Computed values

SiO2(101) surface in the α-cristobalite phase with a silanol number of 4.9 OH/nm² (single silanols), etch step (*O)3SiF + CF4(g) → (*O)2SiF2 + *OCF3 (CF4 breaking the Si-O back bond), in-plane cell area of 1.63 nm² | HSE06-D3(BJ)//r2SCAN+rVV10 | computed initial thin-slab band gap including surface states: 7.75 eV | E_HOMO (slab, before reaction, vs. vacuum): -9.15 eV | E_LUMO − E_vac of the slab before reaction: -1.40 eV | computed E_g of the thin slab at the TS, surface states included: 3.39 eV | computed energy gap E_g of the thin slab with its surface states after reaction, before product desorption: 7.68 eV
Si3N4 (amorphous, surface F: 4.3 nm⁻², surface NH: 4.3 nm⁻²), etch step (*N)3SiF + HF(g) → (*N)2SiF2 + *NH (HF breaking the Si-N back bond), Si site with initial bond lengths Si-F 1.58 Å and Si-N 1.73, 1.77, 1.80 Å, breaking the 1.80 Å bond, 1.16 nm² cell | HSE06-D3(BJ)//r2SCAN+rVV10 (remark: one patch of a glass that a learned potential made; one site of one small amorphous model; the surface is metastable, as it has a lower form) | computed initial thin-slab band gap including surface states: 4.96 eV | E_HOMO (slab, before reaction, vs. vacuum): -6.93 eV | E_LUMO − E_vac of the slab before reaction: -1.96 eV | computed E_g of the thin slab at the TS, surface states included: 5.00 eV